DFT results

Within PBE, HfSnS4 (P-4m2) (remark: doubtful) is found to have a density of states within about 0.2 eV of the Fermi energy of 0.097 states/eV per atom. Within PBEsol, Ti3N2O3 (Cm) (+1% (010) biaxial strain, out-of-plane dimension fixed) is found to have a calculated Eg^dir of 1.661 eV. ZrSSe (P3m1) was studied in r2SCAN+D3(BJ), where its volume per atom equals 24.1 Å^3/atom. Cd3HgS4 (P-43m) (on the lattice of Cd3HgSe4) was studied in PET-OMAD-S (machine-learned potential), where its K0 equals 32 GPa.